Task: estimate the Boltzmann equation in r2SCAN result for NiPd3O8 (C2/m).
Answer: off-diagonal share of the lattice thermal conductivity at 300 K from r2SCAN Boltzmann transport 0.00 %, ratio of maximum to minimum directional lattice thermal conductivity at 300 K from the Boltzmann transport equation with the r2SCAN functional 1.48, smallest principal value of the lattice thermal conductivity tensor at 300 K from the Boltzmann transport equation with r²SCAN 45.71 W/mK, r2SCAN BTE mode-averaged phonon linewidth normalized by frequency at 300 K 0.40 % and avg. lattice thermal conductivity (LTC) at 300 K with the r2SCAN meta-GGA 54.5 W/mK

Q: What does Boltzmann equation in r2SCAN give for Ga2SbP (I-42d)?
A: The off-diagonal share of the lattice thermal conductivity at 300 K from r2SCAN Boltzmann transport is 0.50 %, the ratio of maximum to minimum directional lattice thermal conductivity at 300 K from the Boltzmann transport equation with the r2SCAN functional is 1.12, the smallest principal value of the lattice thermal conductivity tensor at 300 K from the Boltzmann transport equation with r²SCAN is 25.44 W/mK, the mode-averaged phonon linewidth normalized by frequency at 300 K with the r2SCAN meta-GGA is 0.5 % and the Tr(κ_L)/3 at 300 K from DFT (r2SCAN) and the Boltzmann transport equation is 27.52 W/mK.

Q: What does Boltzmann equation in r2SCAN give for ZnAl2SiN4 (Pmc21)?
A: The off-diagonal share of the lattice thermal conductivity at 300 K from r2SCAN Boltzmann transport is 0.75 %, the ratio of maximum to minimum directional lattice thermal conductivity at 300 K from the Boltzmann transport equation with the r2SCAN functional is 1.13, the smallest principal value of the lattice thermal conductivity tensor at 300 K from the Boltzmann transport equation with r²SCAN is 51.62 W/mK, the r2SCAN BTE mode-averaged phonon linewidth normalized by frequency at 300 K is 0.44 %, the Tr(κ_L)/3 at 300 K from DFT (r2SCAN) and the Boltzmann transport equation is 54.94 W/mK and the average lattice thermal conductivity at 300 K for a grain size of 20 nm (r2SCAN) is 6.5 W/mK.

Q: What does Boltzmann equation in r2SCAN give for MgNi3O7 (P-1)?
A: The off-diagonal share of the lattice thermal conductivity at 300 K from r2SCAN Boltzmann transport is 2.53 %, the lattice thermal conductivity anisotropy κ_max/κ_min at 300 K (r2SCAN) is 13.2, the r2SCAN phonon thermal conductivity κ_ph in the direction of poorest heat conduction at 300 K is 2.83 W/mK, the mode-averaged phonon linewidth normalized by frequency at 300 K with the r2SCAN meta-GGA is 0.8 % and the Tr(κ_L)/3 at 300 K from DFT (r2SCAN) and the Boltzmann transport equation is 24.74 W/mK.

Q: What does Boltzmann equation in r2SCAN give for CuAu2TaTe4 (P-42c)?
A: The off-diagonal share of the lattice thermal conductivity at 300 K from r2SCAN Boltzmann transport is 2.46 %, the ratio of maximum to minimum directional lattice thermal conductivity at 300 K from the Boltzmann transport equation with the r2SCAN functional is 1.06, the smallest principal value of the lattice thermal conductivity tensor at 300 K from the Boltzmann transport equation with r²SCAN is 1.86 W/mK, the r2SCAN BTE mode-averaged phonon linewidth normalized by frequency at 300 K is 2.88 % and the Tr(κ_L)/3 at 300 K from DFT (r2SCAN) and the Boltzmann transport equation is 1.93 W/mK.

Task: estimate the Boltzmann equation in r2SCAN result for Y2Si7O2 (R-3m).
Answer: off-diagonal share of the lattice thermal conductivity at 300 K from r2SCAN Boltzmann transport 2.06 %, lattice thermal conductivity anisotropy κ_max/κ_min at 300 K (r2SCAN) 3.5, mode-averaged phonon linewidth normalized by frequency at 300 K with the r2SCAN meta-GGA 0.8 % and Tr(κ_L)/3 at 300 K from DFT (r2SCAN) and the Boltzmann transport equation 18.53 W/mK

Task: estimate the Boltzmann equation in r2SCAN result for FeSi-type ruthenium monosilicide (P2_13).
Answer: off-diagonal share of the lattice thermal conductivity at 300 K from r2SCAN Boltzmann transport 1.00 %, ratio of maximum to minimum directional lattice thermal conductivity at 300 K from the Boltzmann transport equation with the r2SCAN functional 1.00, smallest principal value of the lattice thermal conductivity tensor at 300 K from the Boltzmann transport equation with r²SCAN 16.02 W/mK, r2SCAN BTE mode-averaged phonon linewidth normalized by frequency at 300 K 0.70 % and Tr(κ_L)/3 at 300 K from DFT (r2SCAN) and the Boltzmann transport equation 16.02 W/mK

Task: estimate the Boltzmann equation in r2SCAN+rVV10 result for HgZnSe2 (Pna2_1).
Answer: off-diagonal share of the lattice thermal conductivity at 300 K from r2SCAN Boltzmann transport 15.61 %, ratio of maximum to minimum directional lattice thermal conductivity at 300 K from the Boltzmann transport equation with the r2SCAN functional 1.07, smallest principal value of the lattice thermal conductivity tensor at 300 K from the Boltzmann transport equation with r²SCAN 0.73 W/mK, r2SCAN BTE mode-averaged phonon linewidth normalized by frequency at 300 K 5.29 % and average κ_lat (r2SCAN+vdW, 300 K) 0.76 W/mK

Q: What does Boltzmann equation in r2SCAN give for trigonal yttrium oxyfluoride?
A: The off-diagonal share of the lattice thermal conductivity at 300 K from r2SCAN Boltzmann transport is 4.98 %, the ratio of maximum to minimum directional lattice thermal conductivity at 300 K from the Boltzmann transport equation with the r2SCAN functional is 1.44, the smallest principal value of the lattice thermal conductivity tensor at 300 K from the Boltzmann transport equation with r²SCAN is 5.85 W/mK, the mode-averaged phonon linewidth normalized by frequency at 300 K with the r2SCAN meta-GGA is 2.6 % and the avg. lattice thermal conductivity (LTC) at 300 K with the r2SCAN meta-GGA is 7.58 W/mK.

Q: What does Boltzmann equation in r2SCAN give for In6WO12 (R-3)?
A: The off-diagonal share of the lattice thermal conductivity at 300 K from r2SCAN Boltzmann transport is 19.11 %, the ratio of maximum to minimum directional lattice thermal conductivity at 300 K from the Boltzmann transport equation with the r2SCAN functional is 1.26, the smallest principal value of the lattice thermal conductivity tensor at 300 K from the Boltzmann transport equation with r²SCAN is 3.23 W/mK, the mode-averaged phonon linewidth normalized by frequency at 300 K with the r2SCAN meta-GGA is 3.9 % and the avg. lattice thermal conductivity (LTC) at 300 K with the r2SCAN meta-GGA is 3.5 W/mK.

As measured, MgSiO3 (enstatite, Pbca) has a thermal conductivity of 4.34 W/(m K) (293 K).
Q: What does Boltzmann equation in r2SCAN give for akimotoite (magnesium metasilicate)?
A: The off-diagonal share of the lattice thermal conductivity at 300 K from r2SCAN Boltzmann transport is 1.85 %, the ratio of maximum to minimum directional lattice thermal conductivity at 300 K from the Boltzmann transport equation with the r2SCAN functional is 1.39, the smallest principal value of the lattice thermal conductivity tensor at 300 K from the Boltzmann transport equation with r²SCAN is 20.16 W/mK, the r2SCAN BTE mode-averaged phonon linewidth normalized by frequency at 300 K is 0.87 %, the Tr(κ_L)/3 at 300 K from DFT (r2SCAN) and the Boltzmann transport equation is 25.47 W/mK and the average lattice thermal conductivity at 300 K for a grain size of 20 nm (r2SCAN) is 9.2 W/mK.

Task: estimate the Boltzmann equation in r2SCAN result for Al10Si2O19 (Pm).
Answer: off-diagonal share of the lattice thermal conductivity at 300 K from r2SCAN Boltzmann transport 3.73 %, ratio of maximum to minimum directional lattice thermal conductivity at 300 K from the Boltzmann transport equation with the r2SCAN functional 5.14, smallest principal value of the lattice thermal conductivity tensor at 300 K from the Boltzmann transport equation with r²SCAN 6.90 W/mK, r2SCAN BTE mode-averaged phonon linewidth normalized by frequency at 300 K 0.84 % and Tr(κ_L)/3 at 300 K from DFT (r2SCAN) and the Boltzmann transport equation 16.88 W/mK

As measured, PbTe (Fm-3m) has a thermal conductivity of 0.022 W/(cm K) (300 K, lattice part).
Task: estimate the Boltzmann equation in r2SCAN+rVV10 result for rock-salt lead telluride.
Answer: off-diagonal share of the lattice thermal conductivity at 300 K from r2SCAN Boltzmann transport 5.56 %, ratio of maximum to minimum directional lattice thermal conductivity at 300 K from the Boltzmann transport equation with the r2SCAN functional 1.00, smallest principal value of the lattice thermal conductivity tensor at 300 K from the Boltzmann transport equation with r²SCAN 1.77 W/mK, r2SCAN BTE mode-averaged phonon linewidth normalized by frequency at 300 K 5.33 % and Tr(κ_L)/3 at 300 K from DFT (r2SCAN) and the Boltzmann transport equation 1.77 W/mK

Task: estimate the Boltzmann equation in r2SCAN result for Ba4ZrO6 (R-3c).
Answer: off-diagonal share of the lattice thermal conductivity at 300 K from r2SCAN Boltzmann transport 19.03 %, ratio of maximum to minimum directional lattice thermal conductivity at 300 K from the Boltzmann transport equation with the r2SCAN functional 1.53, smallest principal value of the lattice thermal conductivity tensor at 300 K from the Boltzmann transport equation with r²SCAN 1.76 W/mK, r2SCAN BTE mode-averaged phonon linewidth normalized by frequency at 300 K 3.30 % and avg. lattice thermal conductivity (LTC) at 300 K with the r2SCAN meta-GGA 2.1 W/mK